Computed values

HSE06 run on TaW2MoAs6 in Cm, neutral W vacancy (8-fold site), 30-atom cell finished: DOS within ~0.4 eV of E_F = 0.318 states/eV per atom
HSE06 run on Ti9Ge2Te16 in Cm, close pair finished: DOS within ~0.4 eV of E_F = 0.312 states/eV per atom
HSE06 run on Ta4W2Mo3 in No. 164, Cr incorporated on the Mo sublattice (8-fold site), 1-in-12 replacement finished: DOS within ~0.4 eV of E_F = 0.533 states/eV per atom
r2SCAN run on HfZr2Co3 in P-3m1, Sc substituting for Zr (site 1 of 3), 1 in 12 finished: DOS within ~0.4 eV of E_F = 0.503 states/eV per atom, DOS spin polarization near E_F = 58.20 %, total spin moment per cell = 16.56 Bohr magnetons, largest single-site spin moment (m_max) = 1.462 Bohr magnetons
HSE06 run on Y2BiO2 in No. 139, N incorporated on the O sublattice, 1-in-10 replacement (remark: doubtful) finished: DOS within ~0.4 eV of E_F = 0.119 states/eV per atom
rSCAN run on MnCoSi2 in P4/mmm finished: DOS within ~0.4 eV of E_F = 0.278 states/eV per atom
optB88-vdW run on Au7Ag3 in P-1, neutral Ag-on-Au antisite (site 1 of 4), 30-atom cell finished: DOS within ~0.4 eV of E_F = 0.253 states/eV per atom
r2SCAN run on La4PtSeS2 in No. 10, neutral vacancy on the S sublattice (site 2 of 2), 32-atom supercell finished: DOS within ~0.4 eV of E_F = 0.749 states/eV per atom
r2SCAN run on Ta3Ni in No. 223 finished: DOS within ~0.4 eV of E_F = 0.968 states/eV per atom
TM run on CaRhAl5 in No. 123 finished: DOS within ~0.4 eV of E_F = 0.355 states/eV per atom
HSE03 run on Mg15Si in P-6m2, neutral Mg vacancy (site 4 of 5), 48-atom cell finished: DOS within ~0.4 eV of E_F = 0.361 states/eV per atom
SG4 run on Pd5In6 in No. 12, neutral vacancy on the Pd sublattice (site 2 of 3), 33-atom supercell finished: DOS within ~0.4 eV of E_F = 0.357 states/eV per atom
r2SCAN run on omega-phase titanium, Li on a lattice site (14-fold site), x_Li = 11.1% finished: DOS within ~0.4 eV of E_F = 1.075 states/eV per atom
HSE06 run on Au3Cu13 in Amm2 finished: DOS within ~0.4 eV of E_F = 0.225 states/eV per atom
PBEsol run on TaWCo9Cu in No. 160, Nb incorporated on the Ta sublattice, 1-in-4 replacement finished: DOS within ~0.4 eV of E_F = 1.076 states/eV per atom, DOS spin polarization near E_F = -44.13 %, total spin moment per cell = 32.86 Bohr magnetons, largest single-site spin moment (m_max) = 1.297 Bohr magnetons
HSEsol run on ScZnSn in No. 62, neutral vacancy on the Zn sublattice, 24-atom supercell finished: DOS within ~0.4 eV of E_F = 0.411 states/eV per atom